Formula  Symmetry  System  Theory  Remark  Result
quartz (silicon dioxide)  P3_221  Ge substituting for Si (Ge_{Si}), charge -1, spin 1/2, about C1 symmetry, nucleus: O with 2 Si at 1.61 Å, 3.43 Å from the atom with the most spin  r2SCAN on HSE06 geometries  a lower, rearranged state exists; in a test radical the isotropic part was over 25% off the all-electron value  isotropic ¹⁷O hyperfine coupling a -11.9 MHz; axial ¹⁷O hyperfine coupling b (A∥ = a + 2b) -1.10 MHz
zircon-type hafnium orthosilicate  -  Si vacancy (V_{Si}), charge -1, spin 1/2, about C1 symmetry, nucleus: O with 1 O at 1.31 Å, part of the defect and with the most spin  DD-PBE0 on HSE06 geometries  -  isotropic ¹⁷O hyperfine coupling a -62.1 MHz; axial ¹⁷O hyperfine coupling b (A∥ = a + 2b) -118 MHz; quadrupole coupling eQVzz/h of ¹⁷O 19.2 MHz; net spin on the atom (in its Voronoi cell) 0.680 electrons
HfZrO4 (HZO)  Pc  Ga substituting for Hf (Ga_{Hf}), polar orthorhombic phase, Hf and Zr in alternate (001) planes, charge +1, spin 1, about C1 symmetry, nucleus: O with 2 Hf at 2.09 to 2.19 Å, 1 Zr at 2.24 Å and 1 O at 2.26 Å, 5.03 Å from the atom with the most spin  HSE06 hybrid DFT  a lower, rearranged state exists  isotropic ¹⁷O hyperfine coupling a -29.8 MHz; axial ¹⁷O hyperfine coupling b (A∥ = a + 2b) -30.4 MHz; quadrupole coupling eQVzz/h of ¹⁷O -5.00 MHz; field-gradient asymmetry η 0.10; net spin on the atom (in its Voronoi cell) 0.371 electrons; net s spin on the atom (in its PAW sphere) 0.010 electrons
monoclinic hafnium dioxide  -  Fe substituting for Hf (Fe_{Hf}), charge +1, spin 5/2, about C1 symmetry, nucleus: O with 3 Hf at 2.04 to 2.17 Å, 4.01 Å from the atom with the most spin  PBEsol on HSE06 geometries  not a gapped ground state in this method  isotropic ¹⁷O hyperfine coupling a -1.43 MHz; axial ¹⁷O hyperfine coupling b (A∥ = a + 2b) -2.56 MHz; quadrupole coupling eQVzz/h of ¹⁷O 1.14 MHz; net spin on the atom (in its Voronoi cell) 0.078 electrons
monoclinic zirconium oxide  P2_1/c  Ti substituting for Zr (Ti_{Zr}), charge +1, spin 1/2, about C1 symmetry, nucleus: O with 3 Zr at 2.16 to 2.24 Å and 1 Ti at 2.29 Å, 2.85 Å from the atom with the most spin  HSE06 hybrid DFT  a lower, rearranged state exists  isotropic ¹⁷O hyperfine coupling a -3.75 MHz; axial ¹⁷O hyperfine coupling b (A∥ = a + 2b) -3.28 MHz; quadrupole coupling eQVzz/h of ¹⁷O -1.60 MHz; field-gradient asymmetry η 0.54; net spin on the atom (in its Voronoi cell) 0.017 electrons; net s spin on the atom (in its PAW sphere) 0.001 electrons
alpha-Al2O3  R-3c  vacancy of O, charge +1, spin 1/2, about C2 symmetry, nucleus: O with 4 Al at 1.84 to 2.01 Å, 1.95 Å from the atom with the most spin, mean of 2 alike  DD-PBE0 on HSE06 geometries  -  isotropic ¹⁷O hyperfine coupling a -26.6 MHz; axial ¹⁷O hyperfine coupling b (A∥ = a + 2b) -4.40 MHz; quadrupole coupling eQVzz/h of ¹⁷O 2.93 MHz; net spin on the atom (in its Voronoi cell) 0.029 electrons
β-gallia  -  As substituting for O (As_{O}), charge +2, spin 1/2, on the O site with 3 Ga at a mean 1.91 Å, about C1 symmetry, nucleus: O with 4 Ga at 1.89 to 2.14 Å, 3.03 Å from the atom with the most spin  r2SCAN on HSE06 geometries  this charge is never the stable one; in a test radical the isotropic part was over 25% off the all-electron value  isotropic ¹⁷O hyperfine coupling a -17.7 MHz; axial ¹⁷O hyperfine coupling b (A∥ = a + 2b) -5.88 MHz
sinoite (disilicon dinitride oxide)  -  C substituting for N (C_{N}), charge 0, spin 1/2, about C1 symmetry, nucleus: O with 2 Si at 1.62 to 1.63 Å, 2.82 Å from the atom with the most spin  PBEsol on HSE06 geometries  -  isotropic ¹⁷O hyperfine coupling a -4.39 MHz; axial ¹⁷O hyperfine coupling b (A∥ = a + 2b) -4.00 MHz; quadrupole coupling eQVzz/h of ¹⁷O -4.85 MHz; net spin on the atom (in its Voronoi cell) 0.025 electrons
InGaZnO4 (IGZO)  P2/m  F–F defect pair (F_{i}–F_{i}), Ga and Zn ordered in rows, charge -1, spin 1/2, about Cs symmetry, nucleus: O with 1 Ga at 1.97 Å and 3 In at 2.15 to 2.24 Å, 2.48 Å from the atom with the most spin, mean of 2 alike  HSE06 hybrid DFT  this charge is never the stable one  isotropic ¹⁷O hyperfine coupling a -9.59 MHz; axial ¹⁷O hyperfine coupling b (A∥ = a + 2b) -7.47 MHz; quadrupole coupling eQVzz/h of ¹⁷O -1.20 MHz; field-gradient asymmetry η 0.48; net spin on the atom (in its Voronoi cell) 0.039 electrons; net s spin on the atom (in its PAW sphere) 0.002 electrons
rutile (titania)  -  Fe substituting for Ti (Fe_{Ti}), charge +2, spin 2, about Cs symmetry, nucleus: O with 1 Fe at 1.90 Å and 2 Ti at 1.95 to 2.00 Å, 1.9 Å from the atom with the most spin, mean of 2 alike  HSE06 hybrid DFT  -  isotropic ¹⁷O hyperfine coupling a -2.55 MHz; axial ¹⁷O hyperfine coupling b (A∥ = a + 2b) 3.24 MHz; quadrupole coupling eQVzz/h of ¹⁷O -4.72 MHz; field-gradient asymmetry η 0.50; net spin on the atom (in its Voronoi cell) 0.041 electrons; net s spin on the atom (in its PAW sphere) 0.001 electrons
zircon-type ZrSiO4  -  N substituting for O (N_{O}), charge 0, spin 1/2, about Cs symmetry, nucleus: O with 1 Si at 1.63 Å and 2 Zr at 2.13 to 2.29 Å, 2.83 Å from the atom with the most spin, mean of 2 alike  r2SCAN on HSE06 geometries  in a test radical the isotropic part was over 25% off the all-electron value  isotropic ¹⁷O hyperfine coupling a -8.98 MHz; axial ¹⁷O hyperfine coupling b (A∥ = a + 2b) -4.33 MHz
c-indium sesquioxide  -  Fe substituting for In (Fe_{In}), charge +2, spin 3/2, on the In site with 6 O at a mean 2.18 Å, about S6 symmetry, nucleus: O with 4 In at 2.10 to 2.27 Å, 4.04 Å from the atom with the most spin, mean of 6 alike  DD-PBE0 on HSE06 geometries  -  isotropic ¹⁷O hyperfine coupling a -1.23 MHz; axial ¹⁷O hyperfine coupling b (A∥ = a + 2b) -0.44 MHz; quadrupole coupling eQVzz/h of ¹⁷O -1.54 MHz; net spin on the atom (in its Voronoi cell) 0.010 electrons
zincite (zinc(II) oxide)  -  Ag substituting for Zn (Ag_{Zn}), charge +1, spin 1, about Cs symmetry, nucleus: O with 4 Zn at 1.95 to 1.98 Å, 5.1 Å from the atom with the most spin, mean of 2 alike  r2SCAN on HSE06 geometries  in a test radical the isotropic part was over 25% off the all-electron value  isotropic ¹⁷O hyperfine coupling a -1.79 MHz; axial ¹⁷O hyperfine coupling b (A∥ = a + 2b) -2.15 MHz
B1 magnesia  -  H–H defect pair (H_{i}–H_{i}), charge +1, spin 1/2, about D2h symmetry, nucleus: O with 6 Mg at 2.09 to 2.11 Å, 2.75 Å from the atom with the most spin, mean of 2 alike  PBEsol on HSE06 geometries  this charge is never the stable one  isotropic ¹⁷O hyperfine coupling a -9.82 MHz; axial ¹⁷O hyperfine coupling b (A∥ = a + 2b) -1.80 MHz; quadrupole coupling eQVzz/h of ¹⁷O 0.33 MHz; net spin on the atom (in its Voronoi cell) 0.012 electrons